PBEsol (partly with r2SCAN force constants) + T-matrix and Boltzmann transport gives substitutional C on the In site in zinc-blende InP (defect charge -1, C in a relaxed off-site position, scattering by free carriers excluded, 1e20 defects per cm³) (remark: the same calculation in r2SCAN missed its lab check on dopants that give free carriers; the defect's scattering is probably a little low; rough, as its electronic state depends on the k-points; the force constants are rough) a lattice thermal conductivity at 200 K of 22.1 W/(m K), a lattice thermal conductivity at 400 K of 12.8 W/(m K) and a lattice thermal conductivity at 600 K of 9.14 W/(m K).

r2SCAN meta-GGA gives an In atom (neighbours O at 2.02, 2.12, 2.15, 2.17 and 2.20 Å; nearest metal In at 3.17 Å; 2.36 Å from the defect) at an O vacancy (charge +2; the missing O was bonded to 4 In; nearest metals In at 2.2 Å, In at 2.2 Å, In at 2.4 Å, In at 2.4 Å and In at 3.0 Å) in amorphous InZnO_x (In/Zn = 5/1) (remark: such values missed their lab check, which had only other elements; a learned potential made the glass; the sign means little, as η is near 1) a quadrupole coupling C_Q of ¹¹⁵In of 209 MHz and a field-gradient asymmetry η of 0.92.

r2SCAN+rVV10 gives a single Sb atom adsorbed on Cu(110) a distance to the nearest Cu atom (at its lowest site) of 2.60 Å, a height above the clean surface's outermost atom (at its lowest site) of 1.42 Å, a Bader charge (at its lowest site) of -0.05 e and a magnitude of its Hirshfeld spin moment (at its lowest site) of 0.00 μB.

r2SCAN meta-GGA predicts that an O atom (bonded to 2 Ga and 1 Zn; 3.07 Å from the defect) at an O vacancy (charge 0; the missing O was bonded to 1 In, 1 Ga and 1 Zn; nearest metals Zn at 1.5 Å, In at 1.6 Å, Ga at 2.6 Å, Ga at 3.3 Å and In at 3.7 Å) in a-InGaZnO$_4$ model prepared by cooling at 3 K/ps (remark: not checked against measurements; a learned potential made the glass; with the core hole its sign may differ) has an initial-state O 1s binding-energy shift (relative to its element's mean in the defect-free film) of -0.06 eV and an initial-state O 1s binding-energy shift (relative to the same atom without the defect) of -0.10 eV.

B3LYP-D4/C-PCM gives the third transition state in the aqueous cleavage of the Mo-O bond of MoO2(OH)-OMoO2OH (a cluster model of MoO3) by HF (6 further explicit waters, etchant at 1 mol/L, a path on which the metal first binds the new group; at this point: Mo-O breaks) a Mo-O distance (bond to the leaving group) of 2.792 Å and a magnitude of the imaginary frequency of 41 cm-1.

r2SCAN on HSE06 geometries gives Sc on Hf's site next to Sn on Hf's site in monoclinic HfO2 [P21/c] (charge 0, spin 1/2, about C1 symmetry, nucleus: O with 3 Hf at 2.04 to 2.19 Å, 2.69 Å from the atom with the most spin) (remark: in a test radical the isotropic part was over 25% off the all-electron value) an isotropic ¹⁷O hyperfine coupling a of -14.6 MHz and an axial ¹⁷O hyperfine coupling b (A∥ = a + 2b) of -12.8 MHz.

optB88-vdW//rev-vdW-DF2 predicts that the reaction Co(CO)3(NO)* → Co(CO)2(NO)* + CO* on Co/Si-terminated CoSi2(110) (remark: the same calculation in rev-vdW-DF2 missed its lab check; a bond is so stretched that an adsorbate may be little more than its pieces; a ligand is bound by another atom than usual; the barrier may be far too high, as the path may not begin at the reactant's lowest pose; it probably has a faster way to split; the saddle is mainly another motion than the bond's breaking) has an activation barrier from the adsorbed reactant of 0.55 eV.

HSE06 ΔSCF on r2SCAN+rVV10 geometries predicts that a C atom (in C4H14N2OZr; bonded to 3 H and N; one of 4 alike) of the adsorbed product of the step O-Zr(NMe2)3* + H2O → O-Zr(NMe2)2(OH)* + HNMe2 (earlier: Zr(NMe2)4 binds at O-H and loses NMe2 as HNMe2) on amorphous Ta2O5 with 4.7 OH per nm² (coverage 0.79 per nm²) (remark: not checked against measurements; one small patch, and a learned potential made the glass; the surface is metastable, as it has a lower form; one NMe2 had taken a further hydrogen beforehand, which the equation doesn't show; the product may have lower forms) has a core-level C 1s binding-energy shift (relative to C bonded to 3 H and N in gaseous Zr(NMe2)4, a mean over 8 such atoms) of -0.27 eV.

G0W0@ωB97X-D3(BJ)//ωB97X-D3(BJ) gives gaseous CoOCl (name: chlorooxocobalt) (remark: not checked against measurements) a binding energy of occupied level 7 (counted from the highest, with levels of like energy grouped) of 12.8 eV, a binding energy of occupied level 8 (counted from the highest, with levels of like energy grouped) of 12.8 eV, a binding energy of occupied level 9 (counted from the highest, with levels of like energy grouped) of 14.2 eV, a binding energy of occupied level 10 (counted from the highest, with levels of like energy grouped) of 14.5 eV, a binding energy of occupied level 11 (counted from the highest, with levels of like energy grouped) of 15.5 eV and a binding energy of occupied level 12 (counted from the highest, with levels of like energy grouped) of 16.0 eV.

r2SCAN meta-GGA predicts that ScN [Fm-3m] (stretched along [110], otherwise unconstrained) (remark: this method missed its lab check; in r2SCAN an instability sets in before the peak) has an ideal tensile strength (first peak of the true stress) of 47.5 GPa and a ratio of the ideal strength to the Young's modulus of 0.117.

ωB97M-V//ωB97X-D3(BJ) gives the gas-phase abstraction Al(CH3CH(CH3)O)(CH3)2 + Br → Al(CH3CH(CH2)O)(CH3)2 + HBr a reaction enthalpy at 298 K of 70.6 kJ/mol, a Gibbs energy of reaction at 100 °C and 1 bar of 61.5 kJ/mol, a Gibbs energy of reaction at 200 °C and 1 bar of 58.5 kJ/mol, a Gibbs energy of reaction at 300 °C and 1 bar of 55.4 kJ/mol and a Gibbs energy of reaction at 400 °C and 1 bar of 52.1 kJ/mol.

HSE06-D3(BJ)//r2SCAN+rVV10 gives the etch step (*N)2SiF2 + HF(g) + H2O(g) → (*N)SiF3 + *NH + H2O(g) (HF breaking the Si-N back bond, with H2O as the proton's relay; once the site has reacted with 1 HF; the site also has a dative bond to *NH2) on β-Si$_3$N$_4$(0001) surface with 6.0 OH groups and 6.0 NH groups per nm² (simulation cell of 1.50 nm²) (remark: r2SCAN+rVV10 missed its lab check on barriers; a lower path may exist; the saddle may be that of another motion; the surface is metastable, as it has a lower form) an activation barrier (from the adsorbed state) of 1.55 eV, a transition-state energy (relative to the separated reactants) of 0.14 eV, a reverse barrier (from the adsorbed products) of 1.28 eV and an overall barrier (largest rise from any state to a later one, desorption included) of 1.55 eV.

HSE06-D3(BJ)//r2SCAN+rVV10 predicts that the etch step (*O)SiF3 + HCl(g) → *OH + SiClF3(g) (HCl breaking the last Si-O back bond; once the site has reacted with 2 HF) on amorphous SiO$_2$ surface with 1.4 free OH/nm² (four-coordinate Si site, Si-F = 1.56/1.57/1.58 Å and Si-O = 1.59 Å in the initial state, 1.59 Å bond dissociates, 1.45 nm² periodic cell) (remark: not checked against measurements; one patch of a glass that a learned potential made; one site of one small amorphous model; the surface is metastable, as it has a lower form) has an adsorption energy before reaction (negative if bound) of -0.39 eV, a reaction energy (from the separated reactants to the separated products) of 0.59 eV, a reaction energy (from the separated reactants to the adsorbed products, before desorption) of 0.07 eV and a desorption energy of the gaseous product of 0.52 eV.

r2SCAN+rVV10 predicts that SrZrO$_3$ (perovskite, 8 f.u. cell, 6 Hf in place of Zr) (single quasirandom supercell with P21/m symmetry at zero stress) (remark: not checked against measurements) has an effective coordination number of Hf of 6, a largest displacement of Hf from its ideal site of 0.00 Å, a mean bond length of Zr of 2.092 Å, a shortest bond of Zr of 2.088 Å, an effective coordination number of Zr of 6 and a largest displacement of Zr from its ideal site of 0.00 Å.

rev-vdW-DF2//r2SCAN+rVV10 predicts that partially Cl-substituted Ge(100)-(2×1) with one OH and one H per dimer and all OH on the same side of the row, 3.1 OH nm⁻² exchanged for Cl (surface area of 1.28 nm² per cell) (remark: r2SCAN+rVV10 missed its lab check on level shifts) has a shift of the vacuum level from the unmodified surface (against the potential deep in the slab) of 0.84 eV.

r2SCAN meta-GGA gives an H atom (neighbours Zn at 1.78 Å (which has 4 O), In at 1.86 Å (4 O), In at 2.33 Å (5 O); nearest O at 2.43 and 2.45 Å) at an O vacancy with one H 2.9 Å away (charge -1; as H on metal; the missing O was bonded to 1 In and 3 Zn; the metals nearest to the vacant site are Zn at 1.5 Å, Zn at 1.6 Å, Zn at 1.9 Å, In at 2.7 Å and In at 2.9 Å) in amorphous InZnO_x (In/Zn = 1/2) (remark: such values missed their lab check, which had only other elements; a learned potential made the glass; metals trap two of the electrons, and in HSE06 such forms are almost never as stable as charge +1) a quadrupole coupling C_Q of ²H of -0.040 MHz and a field-gradient asymmetry η of 0.53.

r2SCAN on r2SCAN+rVV10 geometries predicts that an isolated slab with 6 metal-atom layers built from bulk ferroelectric Pca21 Hf$_{0.5}$Zr$_{0.5}$O$_2$ in the (001) orientation (polar axis ∥ c, alternating Hf/Zr planes, 1 HCl added per face per 26 Å², +/− faces from as-cut P) (remark: not checked against measurements; the film left that phase as it relaxed, and what it became depends on the search) has an excess energy per surface area (mean of both faces, relative to the crystal and free HCl at 0 K) of 0.316 J/m² and an energy relative to the bulk monoclinic (P21/c) phase and free HCl at 0 K of 142.4 meV per cation.

r2SCAN meta-GGA predicts that interstitial silver near the interface between amorphous Al$_2$O$_3$ and the underlying amorphous InGa$_3$Zn$_2$O$_8$ (1.5 Å into the amorphous InGa3Zn2O8 from interface 2, bonded to 4 O at charge +3, bonded to 3 O + 1 Zn at charge +1, Fermi level at the VBM of amorphous InGa3Zn2O8, against fcc Ag) (remark: one site in one model; includes a wider rearrangement of the stack; the defect moves or rebonds away from this site; not converged with the cell's size; not checked against measurements) has a formation energy (charge +3) of -0.83 eV and a formation energy (charge +2) of -0.69 eV.

DFT (PBEsol) predicts that ZrN [Fm-3m] (under equibiaxial tensile strain in the (110) plane, relaxed along the normal) has a mean in-plane true stress (at 0.8% biaxial strain) of 3.98 GPa, a mean in-plane true stress (at 2% biaxial strain) of 9.49 GPa, a mean in-plane true stress (at 4% biaxial strain) of 18.1 GPa, a mean in-plane true stress (at 6% biaxial strain) of 25.7 GPa and a mean in-plane true stress (at 8% biaxial strain) of 32.0 GPa.

r2SCAN+rVV10 gives one adsorbed Ni atom on a (0001)-oriented Ru substrate compressed by 3% along both in-plane directions (remark: this method missed its lab check on metal adatoms) an adsorption energy from the free atom (negative if bound) of -3.946 eV.

r2SCAN+rVV10 predicts that freestanding 2H-WSe$_2$ (monolayer, 2% biaxial tensile strain) with one adsorbed F atom (remark: not checked against measurements) has a formation energy when neutral (from F2 gas) of -0.69 eV.

G0W0@ωB97X-D3(BJ)//ωB97X-D3(BJ) predicts that gaseous Pt(CO)2(NH3) (name: amminedicarbonylplatinum) (remark: not checked against measurements) has a binding energy of occupied level 7 (counted from the highest, with levels of like energy grouped) of 15.2 eV, a binding energy of occupied level 8 (counted from the highest, with levels of like energy grouped) of 16.2 eV, a binding energy of occupied level 9 (counted from the highest, with levels of like energy grouped) of 18.1 eV, a binding energy of occupied level 10 (counted from the highest, with levels of like energy grouped) of 18.3 eV, a binding energy of occupied level 11 (counted from the highest, with levels of like energy grouped) of 18.6 eV and a binding energy of occupied level 12 (counted from the highest, with levels of like energy grouped) of 29.1 eV.

HSE06 hybrid DFT gives N on O's site next to N on O's site in alpha-quartz GeO2 [P3121] (charge +1, spin 1/2, about C1 symmetry, nucleus: Ge with 3 O at 1.72 to 1.74 Å and 1 N at 1.95 Å, 1.95 Å from the atom with the most spin) (remark: the isotropic part lacks core polarization) an isotropic ⁷³Ge hyperfine coupling a of 9.58 MHz and an axial ⁷³Ge hyperfine coupling b (A∥ = a + 2b) of 0.45 MHz.

r2SCAN meta-GGA predicts that GaAlAs$_2$ in the P-4m2 structure with 1.56% substitution of As by S (3.4×10²⁰ cm⁻³) (ordered alloy supercell, periodic charge-neutral doping, pristine r2SCAN lattice constants, SOC not included) (remark: the same calculation in HSE06 missed its lab check) has a calculated change in the band gap (undoped host with as many electrons in jellium) of -0.002 eV.

DFT (PBEsol) gives the band of the C-C stretch of CH3 bonded to C (the highest in wavenumber of 3 such; 3 modes per cell) at the reacting site after the step Si-H* + Hf(NEt2)4 → Si-Hf(NEt2)3* + HNEt2 on H-passivated Si(100)-2×1 surface made up of H–Si–Si–H dimers (in-plane cell area of 1.2 nm²) (remark: the product may have lower forms) a mean length of the stretching bonds of 1.519 Å.

TASK gives a near-interface V_O–H complex for Hf$_{0.5}$Zr$_{0.5}$O$_2$/SiO$_2$ on Si(001) (interface 2, first SiO$_2$/Hf$_{0.5}$Zr$_{0.5}$O$_2$ contact, 0.1 Å inside a-Hf$_{0.5}$Zr$_{0.5}$O$_2$) (remark: one site in one model; a metastable level in HSE06; the passivant doesn't stay bonded at the defect; includes a wider rearrangement of the stack; its depth differs with its charge; the same calculation in HSE06 missed its lab check) a transition level above valence band of Si (0/-1) of 0.88 eV.

r2SCAN + T-matrix predicts that interstitial Si in zinc-blende AlP [F-43m] (charge +2) (remark: not checked against measurements; the defect's scattering is probably a little low; a charged defect's resonance can depend on the cell's size; rough, as an atom is too loosely held to be harmonic) has a lowest resonant phonon-scattering frequency (sharp or broad, from the scattering phase shifts) of 1.3 THz.

r2SCAN meta-GGA gives a Ga atom (bonded to 4 O; 3.61 Å from the defect) at an O vacancy (charge +2; the missing O was bonded to 4 Ga; nearest metals Ga at 2.0 Å, Ga at 2.1 Å, Ga at 2.3 Å, Ga at 2.4 Å and Ga at 3.6 Å) in amorphous GaZnO_x (Ga/Zn = 5/1) (remark: not checked against measurements; a learned potential made the glass; without the cell's charged background, about 0.2 eV higher per unit of positive charge; with the core hole its sign may differ) an initial-state Ga 1s binding-energy shift (relative to its element's mean in the defect-free film) of -0.20 eV and an initial-state Ga 1s binding-energy shift (relative to the same atom without the defect) of -0.12 eV.

DFT-LDA predicts that α-In$_2$Se$_3$-type AlGaSeTe$_2$ monolayer, atomic planes Te/Al/Se/Ga/Te from bottom to top (the polar form is the one with its fourfold metal below, in a form with one metal between sixfold and fourfold, on the polar form's lattice) (remark: not checked against measurements; the gap closes away from the polar form, so it's sensitive to the k-mesh; the polar form is unstable) has an energy relative to the polar form of 27.03 meV per 5-atom cell.

HSE06-D3(BJ)//r2SCAN+rVV10 predicts that the etch step (*Si)CH3 + H(g) → *Si• + CH4(g) (H• breaking the last C-Si back bond, from the C side; once the site has reacted with 2 H2) on 4H-SiC(000-1) with a single hydrogen atom chemisorbed on each first-layer C atom (simulation cell of 0.98 nm²) (remark: may include the relief of strain in an etched pit; on the hexagonally stacked one of this polytype's two terraces) has a calculated gap of the thin slab with its surface states (after the step, with any gaseous product gone) of 1.38 eV, a highest occupied level of the slab (after the step, with any gaseous product gone, relative to vacuum) of -2.54 eV and a lowest unoccupied level of the slab (after the step, with any gaseous product gone, relative to vacuum) of -1.16 eV.

rev-vdW-DF2 gives Si$_2$H$_6$ adsorbed on Mo(321) already carrying 5.4 Si adatoms per square nanometre (in-plane cell area 1.11 nm²) (remark: this method missed its lab check on clean surfaces; an adsorbate has partly split; it may split as it lands) an adsorption energy (negative if bound) of -2.98 eV.

PBEsol on r2SCAN+rVV10 geometries gives a free-standing ZrO$_2$ slab (parent phase: tetragonal P42/nmc, orientation: (101), cation layers: 6) (Miller indices referred to the 3.6 × 3.6 × 5.2 Å cell, unpassivated, 1 Y_Zr + 1 H_i per 45 Å² surface cell, dopants in the outermost cation layer) (remark: not checked against measurements) a solution energy (taking up bixbyite Y2O3 and H2O and giving off monoclinic ZrO2) of -1.696 eV per Y and a change on doping in the vacuum-level step (face near the dopants minus far face) of -1.24 eV.